1. unsupported (001) nanosheet comprising 6 cationic layers of orthorhombic Pca21-ZrO2, c-axis polarization, 1×2 cell (53 Å²) containing 1 O vacancy and 2 Sc in place of Zr, the dopants in the outermost cation plane on the P+ side, with 2 OH⁻ adsorbed on P+ and 2 H⁺ on P−: r2SCAN+rVV10 (remark: this method missed its lab check; includes a lasting rearrangement of the host; the doped film is only metastable with the dopants in the middle; includes a lasting rearrangement of the host with the dopants in the middle; includes a rearrangement of a face with the dopants in the middle) segregation energy from the film's middle (negative if favorable) -0.173 eV per Sc
2. (10-10) slab in vacuum with 6 cation layers cleaved from bulk wurtzite GaN (space group P6_3mc), bare 2×1 supercell of 33 Å² with 1 Sc substituting for Ga, dopants in cation layer 2 from the surface: r2SCAN on r2SCAN+rVV10 geometries (remark: the same calculation in r2SCAN+rVV10 missed its lab check) segregation energy from the film's middle (negative if favorable) -0.035 eV per Sc